Relaxed structures from a DFT study of Sn on Zn's site at the threading edge (a-type) dislocation in ZnO (P63mc)

They can include metastable forms and reference structures, such as a clean host or a free molecule. Learned potentials proposed many of the starting structures, and made any amorphous part.

The defect in the perfect supercell (O336SnZn335), relaxed in r2SCAN:
672
Lattice="17.7938 -19.6126 0 21.0291 19.6126 0 0 0 10.4225" pbc="T T T"
Sn 17.794 -17.745 0.002
Zn 16.114 -14.872 0.019
Zn 19.474 -14.872 0.019
Zn 1.648 -1.024 0.019
Zn 37.175 -1.024 0.019
Zn 3.328 1.886 0.019
Zn 35.495 1.886 0.019
O 17.794 -17.745 2.046
O 16.177 -14.939 1.987
O 19.411 -14.939 1.987
O 22.65 -14.94 1.972
O 11.32 -12.139 1.968
O 14.553 -12.134 1.971
O 17.794 -12.135 1.975
O 21.035 -12.134 1.971
O 24.269 -12.138 1.968
O 9.704 -9.339 1.966
O 12.937 -9.335 1.966
O 16.175 -9.334 1.968
O 19.413 -9.334 1.968
O 22.651 -9.334 1.966
O 25.885 -9.337 1.965
O 8.088 -6.539 1.966
O 11.322 -6.535 1.965
O 14.558 -6.534 1.965
O 17.794 -6.533 1.965
O 21.031 -6.533 1.965
O 24.266 -6.534 1.965
O 27.5 -6.537 1.965
O 30.734 -6.54 1.965
O 6.473 -3.739 1.968
O 9.707 -3.735 1.966
O 12.942 -3.734 1.965
O 16.177 -3.733 1.964
O 19.412 -3.733 1.964
O 22.647 -3.733 1.964
O 25.881 -3.734 1.965
O 29.115 -3.737 1.966
O 32.349 -3.74 1.968
O 1.621 -0.935 1.987
O 4.858 -0.937 1.975
O 8.093 -0.934 1.968
O 11.327 -0.933 1.965
O 14.561 -0.932 1.964
O 17.795 -0.932 1.964
O 21.029 -0.932 1.964
O 24.263 -0.932 1.964
O 27.496 -0.933 1.965
O 30.73 -0.935 1.968
O 33.965 -0.937 1.975
O 37.201 -0.936 1.987
O 3.238 1.865 1.987
O 6.479 1.87 1.971
O 9.712 1.87 1.967
O 12.945 1.869 1.965
O 16.178 1.869 1.964
O 19.412 1.869 1.964
O 22.645 1.869 1.964
O 25.878 1.869 1.965
O 29.11 1.869 1.967
O 32.343 1.869 1.971
O 35.585 1.865 1.987
O 8.093 4.672 1.968
O 11.327 4.671 1.965
O 14.561 4.67 1.964
O 17.794 4.669 1.964
O 21.028 4.669 1.964
O 24.262 4.669 1.964
O 27.496 4.67 1.965
O 30.73 4.671 1.968
O 33.967 4.671 1.972
O 9.709 7.473 1.966
O 12.943 7.47 1.965
O 16.177 7.47 1.964
O 19.411 7.469 1.964
O 22.646 7.469 1.965
O 25.88 7.47 1.965
O 29.114 7.471 1.966
O 11.324 10.273 1.965
O 14.558 10.269 1.965
O 17.793 10.269 1.965
O 21.029 10.269 1.965
O 24.264 10.269 1.965
O 27.499 10.27 1.965
O 16.174 13.068 1.966
O 19.411 13.069 1.968
O 22.646 13.069 1.968
O 25.883 13.069 1.967
O 17.791 15.867 1.971
O 21.029 15.872 1.972
O 24.266 15.868 1.971
Zn 14.545 -15.869 2.613
Zn 21.043 -15.869 2.613
Zn 12.934 -13.069 2.599
Zn 22.654 -13.068 2.599
Zn 16.17 -13.049 2.607
Zn 19.419 -13.048 2.607
Zn 11.321 -10.27 2.594
Zn 14.555 -10.261 2.596
Zn 17.794 -10.258 2.598
Zn 21.034 -10.26 2.596
Zn 24.268 -10.268 2.594
Zn 27.501 -10.272 2.593
Zn 9.707 -7.471 2.593
Zn 12.94 -7.465 2.593
Zn 16.176 -7.463 2.593
Zn 19.413 -7.463 2.593
Zn 22.649 -7.464 2.593
Zn 25.882 -7.469 2.593
Zn 29.115 -7.473 2.593
Zn 4.861 -4.68 2.596
Zn 8.093 -4.673 2.594
Zn 11.326 -4.668 2.593
Zn 14.56 -4.666 2.592
Zn 17.795 -4.665 2.592
Zn 21.029 -4.665 2.592
Zn 24.264 -4.666 2.592
Zn 27.497 -4.67 2.593
Zn 30.729 -4.674 2.594
Zn 3.254 -1.887 2.607
Zn 6.483 -1.874 2.598
Zn 9.713 -1.869 2.594
Zn 12.945 -1.866 2.592
Zn 16.178 -1.865 2.592
Zn 19.412 -1.865 2.592
Zn 22.645 -1.866 2.592
Zn 25.878 -1.867 2.592
Zn 29.11 -1.87 2.594
Zn 32.34 -1.875 2.598
Zn 35.568 -1.888 2.607
Zn 4.879 0.927 2.607
Zn 8.101 0.933 2.597
Zn 11.331 0.934 2.593
Zn 14.562 0.935 2.592
Zn 17.795 0.935 2.592
Zn 21.028 0.935 2.592
Zn 24.261 0.934 2.592
Zn 27.492 0.933 2.593
Zn 30.722 0.932 2.596
Zn 33.944 0.926 2.607
Zn 6.48 3.74 2.6
Zn 9.712 3.737 2.594
Zn 12.944 3.736 2.593
Zn 16.178 3.736 2.592
Zn 19.411 3.736 2.592
Zn 22.645 3.736 2.592
Zn 25.878 3.736 2.593
Zn 29.111 3.736 2.594
Zn 32.343 3.738 2.6
Zn 8.093 6.541 2.595
Zn 11.326 6.538 2.593
Zn 14.56 6.537 2.592
Zn 17.794 6.536 2.592
Zn 21.028 6.536 2.592
Zn 24.263 6.536 2.592
Zn 27.497 6.537 2.593
Zn 30.73 6.539 2.595
Zn 12.94 9.337 2.593
Zn 16.175 9.336 2.593
Zn 19.411 9.335 2.593
Zn 22.646 9.335 2.593
Zn 25.881 9.336 2.593
Zn 29.116 9.338 2.593
Zn 14.555 12.135 2.593
Zn 17.792 12.134 2.594
Zn 21.029 12.134 2.595
Zn 24.266 12.135 2.594
Zn 27.503 12.136 2.594
Zn 16.168 14.932 2.596
Zn 19.409 14.932 2.599
Zn 22.648 14.932 2.599
Zn 21.029 17.728 2.613
Zn 17.794 -15.803 2.679
Zn 1.682 0.897 2.679
Zn 37.141 0.896 2.679
O 14.551 -15.873 4.587
O 17.794 -15.869 4.634
O 21.037 -15.872 4.587
O 12.938 -13.071 4.577
O 16.174 -13.064 4.582
O 19.414 -13.064 4.582
O 22.65 -13.07 4.577
O 11.323 -10.271 4.572
O 14.557 -10.265 4.573
O 17.794 -10.265 4.575
O 21.031 -10.264 4.573
O 24.266 -10.27 4.572
O 27.5 -10.273 4.571
O 9.708 -7.471 4.571
O 12.942 -7.467 4.571
O 16.177 -7.465 4.571
O 19.412 -7.465 4.571
O 22.648 -7.466 4.571
O 25.881 -7.47 4.57
O 29.115 -7.473 4.57
O 4.859 -4.676 4.574
O 8.093 -4.672 4.571
O 11.326 -4.668 4.57
O 14.56 -4.666 4.57
O 17.795 -4.665 4.57
O 21.029 -4.665 4.57
O 24.263 -4.667 4.57
O 27.497 -4.67 4.57
O 30.73 -4.673 4.571
O 3.244 -1.876 4.582
O 6.478 -1.872 4.575
O 9.711 -1.869 4.571
O 12.945 -1.867 4.57
O 16.178 -1.865 4.569
O 19.412 -1.865 4.569
O 22.645 -1.866 4.569
O 25.879 -1.867 4.57
O 29.112 -1.87 4.571
O 32.345 -1.872 4.575
O 35.579 -1.876 4.582
O 1.624 0.93 4.634
O 4.864 0.931 4.582
O 8.097 0.932 4.574
O 11.329 0.934 4.571
O 14.562 0.935 4.57
O 17.795 0.935 4.569
O 21.028 0.935 4.569
O 24.261 0.934 4.57
O 27.494 0.933 4.571
O 30.726 0.932 4.574
O 33.959 0.93 4.582
O 37.199 0.93 4.634
O 6.476 3.737 4.577
O 9.71 3.736 4.572
O 12.944 3.736 4.57
O 16.177 3.736 4.57
O 19.411 3.736 4.57
O 22.645 3.736 4.57
O 25.879 3.736 4.57
O 29.113 3.735 4.572
O 32.347 3.736 4.577
O 8.091 6.539 4.573
O 11.325 6.537 4.571
O 14.559 6.537 4.57
O 17.794 6.537 4.57
O 21.028 6.537 4.57
O 24.263 6.537 4.57
O 27.498 6.537 4.571
O 30.733 6.538 4.573
O 12.94 9.337 4.57
O 16.175 9.337 4.57
O 19.411 9.337 4.571
O 22.646 9.337 4.571
O 25.882 9.337 4.571
O 29.118 9.338 4.571
O 14.555 12.137 4.571
O 17.791 12.137 4.572
O 21.029 12.137 4.573
O 24.266 12.137 4.572
O 27.503 12.138 4.571
O 16.17 14.936 4.574
O 19.409 14.937 4.577
O 22.649 14.937 4.577
O 21.029 17.735 4.587
Zn 17.794 -17.745 5.235
Zn 16.151 -14.921 5.215
Zn 19.437 -14.921 5.215
Zn 22.663 -14.933 5.209
Zn 11.317 -12.136 5.201
Zn 14.549 -12.127 5.204
Zn 17.794 -12.126 5.206
Zn 21.039 -12.127 5.204
Zn 24.272 -12.134 5.201
Zn 9.704 -9.338 5.199
Zn 12.937 -9.332 5.199
Zn 16.175 -9.33 5.2
Zn 19.414 -9.329 5.2
Zn 22.652 -9.331 5.199
Zn 25.885 -9.336 5.199
Zn 8.09 -6.54 5.199
Zn 11.323 -6.535 5.198
Zn 14.559 -6.532 5.198
Zn 17.795 -6.531 5.198
Zn 21.031 -6.531 5.198
Zn 24.266 -6.533 5.198
Zn 27.499 -6.537 5.198
Zn 30.732 -6.541 5.198
Zn 6.477 -3.741 5.2
Zn 9.709 -3.736 5.199
Zn 12.943 -3.733 5.198
Zn 16.177 -3.732 5.197
Zn 19.412 -3.732 5.197
Zn 22.647 -3.733 5.197
Zn 25.88 -3.734 5.198
Zn 29.113 -3.738 5.198
Zn 32.346 -3.742 5.2
Zn 1.624 -0.967 5.215
Zn 37.199 -0.967 5.215
Zn 4.865 -0.941 5.207
Zn 8.097 -0.936 5.2
Zn 11.329 -0.933 5.198
Zn 14.562 -0.932 5.197
Zn 17.795 -0.932 5.197
Zn 21.029 -0.932 5.197
Zn 24.262 -0.933 5.197
Zn 27.495 -0.934 5.198
Zn 30.726 -0.937 5.2
Zn 33.958 -0.941 5.207
Zn 3.267 1.879 5.216
Zn 6.487 1.87 5.204
Zn 9.715 1.869 5.199
Zn 12.946 1.869 5.198
Zn 16.178 1.869 5.197
Zn 19.412 1.869 5.197
Zn 22.645 1.869 5.197
Zn 25.877 1.868 5.198
Zn 29.108 1.868 5.199
Zn 32.336 1.869 5.204
Zn 35.556 1.878 5.215
Zn 8.098 4.673 5.201
Zn 11.328 4.671 5.199
Zn 14.561 4.67 5.198
Zn 17.794 4.669 5.197
Zn 21.028 4.669 5.198
Zn 24.262 4.669 5.198
Zn 27.494 4.67 5.199
Zn 30.726 4.672 5.201
Zn 33.954 4.679 5.209
Zn 9.71 7.473 5.199
Zn 12.943 7.47 5.198
Zn 16.177 7.469 5.198
Zn 19.411 7.469 5.198
Zn 22.646 7.469 5.198
Zn 25.88 7.47 5.198
Zn 29.113 7.472 5.199
Zn 11.324 10.273 5.198
Zn 14.557 10.269 5.198
Zn 17.793 10.268 5.199
Zn 21.029 10.268 5.199
Zn 24.264 10.268 5.199
Zn 27.499 10.27 5.198
Zn 16.172 13.066 5.199
Zn 19.409 13.065 5.201
Zn 22.648 13.065 5.201
Zn 25.885 13.067 5.199
Zn 17.787 15.861 5.204
Zn 21.029 15.857 5.209
Zn 24.271 15.861 5.204
O 17.794 -17.745 7.245
O 16.157 -14.926 7.196
O 19.431 -14.926 7.196
O 22.658 -14.936 7.188
O 11.317 -12.137 7.179
O 14.55 -12.13 7.182
O 17.794 -12.131 7.185
O 21.038 -12.129 7.182
O 24.271 -12.135 7.179
O 9.703 -9.338 7.177
O 12.936 -9.332 7.177
O 16.175 -9.332 7.178
O 19.414 -9.332 7.178
O 22.653 -9.331 7.177
O 25.885 -9.336 7.176
O 8.089 -6.539 7.176
O 11.322 -6.535 7.176
O 14.558 -6.533 7.176
O 17.794 -6.532 7.176
O 21.031 -6.532 7.176
O 24.267 -6.533 7.176
O 27.5 -6.537 7.176
O 30.733 -6.541 7.176
O 6.474 -3.74 7.178
O 9.708 -3.736 7.176
O 12.942 -3.734 7.176
O 16.177 -3.732 7.175
O 19.412 -3.732 7.175
O 22.647 -3.733 7.175
O 25.881 -3.734 7.175
O 29.114 -3.737 7.176
O 32.348 -3.741 7.178
O 1.623 -0.959 7.196
O 37.2 -0.959 7.196
O 4.86 -0.938 7.185
O 8.094 -0.935 7.178
O 11.328 -0.933 7.176
O 14.561 -0.932 7.175
O 17.795 -0.932 7.175
O 21.029 -0.932 7.175
O 24.262 -0.932 7.175
O 27.495 -0.934 7.176
O 30.728 -0.936 7.178
O 33.962 -0.939 7.185
O 3.259 1.876 7.196
O 6.485 1.87 7.182
O 9.715 1.87 7.177
O 12.946 1.869 7.176
O 16.179 1.869 7.175
O 19.412 1.869 7.175
O 22.645 1.869 7.175
O 25.877 1.869 7.176
O 29.108 1.869 7.177
O 32.338 1.869 7.182
O 35.564 1.876 7.196
O 8.096 4.673 7.179
O 11.328 4.671 7.176
O 14.561 4.67 7.175
O 17.795 4.669 7.175
O 21.028 4.669 7.175
O 24.262 4.669 7.176
O 27.494 4.67 7.176
O 30.727 4.671 7.179
O 33.959 4.675 7.188
O 9.71 7.473 7.177
O 12.943 7.47 7.176
O 16.177 7.469 7.176
O 19.411 7.469 7.176
O 22.645 7.469 7.176
O 25.88 7.469 7.176
O 29.113 7.471 7.177
O 11.325 10.273 7.176
O 14.558 10.269 7.176
O 17.793 10.268 7.176
O 21.028 10.268 7.177
O 24.264 10.268 7.176
O 27.499 10.27 7.176
O 16.173 13.066 7.177
O 19.41 13.066 7.179
O 22.647 13.066 7.179
O 25.884 13.066 7.177
O 17.788 15.863 7.182
O 21.029 15.864 7.188
O 24.269 15.863 7.182
Zn 17.794 -15.829 7.733
Zn 1.659 0.91 7.733
Zn 37.164 0.91 7.733
Zn 14.54 -15.866 7.819
Zn 21.049 -15.865 7.819
Zn 12.933 -13.065 7.808
Zn 22.656 -13.063 7.808
Zn 16.169 -13.045 7.81
Zn 19.419 -13.045 7.81
Zn 11.32 -10.268 7.805
Zn 14.554 -10.258 7.805
Zn 17.794 -10.256 7.807
Zn 21.035 -10.257 7.805
Zn 24.269 -10.266 7.805
Zn 27.501 -10.272 7.804
Zn 9.707 -7.471 7.804
Zn 12.94 -7.464 7.804
Zn 16.176 -7.462 7.804
Zn 19.413 -7.462 7.804
Zn 22.649 -7.463 7.804
Zn 25.882 -7.469 7.804
Zn 29.115 -7.473 7.804
Zn 4.863 -4.682 7.805
Zn 8.095 -4.673 7.805
Zn 11.327 -4.668 7.804
Zn 14.56 -4.665 7.803
Zn 17.795 -4.664 7.803
Zn 21.029 -4.664 7.803
Zn 24.264 -4.666 7.803
Zn 27.496 -4.67 7.804
Zn 30.728 -4.675 7.804
Zn 3.257 -1.889 7.81
Zn 6.484 -1.875 7.807
Zn 9.714 -1.869 7.804
Zn 12.945 -1.866 7.803
Zn 16.178 -1.865 7.803
Zn 19.412 -1.865 7.803
Zn 22.645 -1.866 7.803
Zn 25.878 -1.867 7.803
Zn 29.109 -1.871 7.804
Zn 32.338 -1.876 7.807
Zn 35.566 -1.89 7.81
Zn 4.883 0.926 7.81
Zn 8.104 0.932 7.805
Zn 11.332 0.934 7.804
Zn 14.563 0.935 7.803
Zn 17.795 0.935 7.803
Zn 21.028 0.935 7.803
Zn 24.26 0.934 7.803
Zn 27.491 0.933 7.804
Zn 30.718 0.931 7.805
Zn 33.941 0.925 7.81
Zn 6.485 3.739 7.808
Zn 9.714 3.737 7.805
Zn 12.945 3.736 7.804
Zn 16.178 3.736 7.803
Zn 19.411 3.736 7.803
Zn 22.645 3.735 7.803
Zn 25.877 3.736 7.804
Zn 29.109 3.736 7.805
Zn 32.339 3.737 7.808
Zn 8.094 6.541 7.806
Zn 11.326 6.538 7.804
Zn 14.56 6.536 7.803
Zn 17.794 6.536 7.803
Zn 21.028 6.535 7.803
Zn 24.263 6.536 7.803
Zn 27.496 6.537 7.804
Zn 30.729 6.54 7.806
Zn 12.94 9.337 7.803
Zn 16.175 9.335 7.804
Zn 19.41 9.335 7.804
Zn 22.646 9.335 7.804
Zn 25.882 9.336 7.804
Zn 29.116 9.338 7.804
Zn 14.554 12.134 7.804
Zn 17.79 12.133 7.805
Zn 21.029 12.133 7.805
Zn 24.267 12.133 7.805
Zn 27.503 12.136 7.804
Zn 16.165 14.93 7.805
Zn 19.406 14.929 7.808
Zn 22.651 14.929 7.808
Zn 21.029 17.722 7.819
O 14.555 -15.875 9.803
O 21.033 -15.874 9.803
O 17.794 -15.818 9.78
O 12.939 -13.069 9.788
O 22.65 -13.068 9.788
O 16.172 -13.044 9.79
O 19.417 -13.044 9.79
O 11.323 -10.27 9.783
O 14.556 -10.256 9.783
O 17.794 -10.256 9.785
O 21.033 -10.255 9.783
O 24.266 -10.268 9.783
O 27.499 -10.273 9.782
O 9.709 -7.472 9.782
O 12.941 -7.464 9.782
O 16.177 -7.461 9.782
O 19.413 -7.461 9.782
O 22.648 -7.462 9.781
O 25.881 -7.47 9.782
O 29.114 -7.474 9.781
O 4.866 -4.682 9.784
O 8.096 -4.674 9.782
O 11.327 -4.668 9.781
O 14.561 -4.665 9.781
O 17.795 -4.663 9.781
O 21.029 -4.664 9.781
O 24.263 -4.666 9.781
O 27.495 -4.671 9.781
O 30.727 -4.675 9.782
O 3.26 -1.888 9.79
O 6.485 -1.876 9.785
O 9.715 -1.87 9.782
O 12.946 -1.866 9.781
O 16.179 -1.865 9.781
O 19.412 -1.864 9.781
O 22.645 -1.865 9.781
O 25.877 -1.867 9.781
O 29.108 -1.871 9.782
O 32.338 -1.876 9.785
O 35.563 -1.888 9.79
O 1.669 0.904 9.78
O 4.882 0.923 9.79
O 8.105 0.93 9.783
O 11.332 0.933 9.782
O 14.563 0.935 9.781
O 17.795 0.936 9.781
O 21.028 0.935 9.781
O 24.26 0.934 9.781
O 27.491 0.933 9.782
O 30.717 0.929 9.784
O 33.941 0.922 9.79
O 37.154 0.904 9.78
O 6.478 3.735 9.788
O 9.711 3.736 9.783
O 12.944 3.736 9.782
O 16.178 3.736 9.781
O 19.411 3.736 9.781
O 22.645 3.736 9.781
O 25.878 3.736 9.782
O 29.112 3.735 9.783
O 32.345 3.734 9.788
O 8.091 6.539 9.784
O 11.324 6.537 9.782
O 14.559 6.537 9.781
O 17.794 6.537 9.781
O 21.028 6.537 9.781
O 24.263 6.537 9.781
O 27.498 6.537 9.782
O 30.733 6.538 9.784
O 12.939 9.336 9.781
O 16.175 9.336 9.782
O 19.411 9.337 9.782
O 22.646 9.337 9.782
O 25.882 9.337 9.782
O 29.118 9.337 9.782
O 14.553 12.134 9.782
O 17.791 12.136 9.783
O 21.029 12.137 9.784
O 24.267 12.136 9.783
O 27.505 12.135 9.782
O 16.163 14.93 9.783
O 19.407 14.936 9.788
O 22.651 14.936 9.788
O 21.029 17.74 9.803
Zn 22.672 -14.928 10.418
Zn 11.315 -12.134 10.413
Zn 14.541 -12.113 10.416
Zn 17.794 -12.113 10.421
Zn 21.047 -12.112 10.416
Zn 24.274 -12.133 10.412
Zn 9.703 -9.338 10.41
Zn 12.934 -9.328 10.411
Zn 16.174 -9.324 10.412
Zn 19.415 -9.324 10.412
Zn 22.655 -9.326 10.411
Zn 25.886 -9.336 10.41
Zn 8.091 -6.541 10.41
Zn 11.323 -6.534 10.41
Zn 14.558 -6.53 10.41
Zn 17.795 -6.529 10.41
Zn 21.031 -6.529 10.41
Zn 24.267 -6.532 10.41
Zn 27.499 -6.538 10.409
Zn 30.731 -6.543 10.41
Zn 6.481 -3.745 10.412
Zn 9.711 -3.737 10.41
Zn 12.944 -3.733 10.409
Zn 16.178 -3.731 10.409
Zn 19.412 -3.731 10.409
Zn 22.647 -3.732 10.409
Zn 25.88 -3.734 10.409
Zn 29.111 -3.739 10.41
Zn 32.341 -3.745 10.412
Zn 4.877 -0.948 10.421
Zn 8.101 -0.938 10.412
Zn 11.331 -0.933 10.41
Zn 14.562 -0.932 10.409
Zn 17.795 -0.931 10.409
Zn 21.029 -0.931 10.409
Zn 24.261 -0.932 10.409
Zn 27.493 -0.934 10.41
Zn 30.721 -0.939 10.412
Zn 33.946 -0.948 10.421
Zn 6.504 1.87 10.416
Zn 9.721 1.869 10.412
Zn 12.948 1.869 10.41
Zn 16.179 1.869 10.409
Zn 19.412 1.869 10.409
Zn 22.644 1.869 10.409
Zn 25.875 1.869 10.41
Zn 29.102 1.869 10.412
Zn 32.319 1.868 10.416
Zn 8.1 4.674 10.413
Zn 11.329 4.671 10.41
Zn 14.562 4.67 10.409
Zn 17.795 4.669 10.409
Zn 21.028 4.669 10.409
Zn 24.261 4.67 10.409
Zn 27.493 4.67 10.41
Zn 30.723 4.672 10.413
Zn 33.946 4.683 10.418
Zn 9.71 7.473 10.41
Zn 12.943 7.47 10.409
Zn 16.177 7.469 10.409
Zn 19.411 7.469 10.409
Zn 22.645 7.469 10.409
Zn 25.88 7.469 10.41
Zn 29.113 7.471 10.411
Zn 11.324 10.272 10.409
Zn 14.557 10.267 10.41
Zn 17.793 10.267 10.41
Zn 21.028 10.267 10.41
Zn 24.264 10.267 10.41
Zn 27.5 10.268 10.41
Zn 16.17 13.061 10.411
Zn 19.409 13.062 10.412
Zn 22.648 13.062 10.412
Zn 25.887 13.062 10.412
Zn 17.778 15.847 10.416
Zn 21.029 15.847 10.417
Zn 24.279 15.847 10.416
